First-principles data

Mg4CdSe5 (Cmc21), (100) surface / r²SCAN / specific surface energy 0.44 J/m²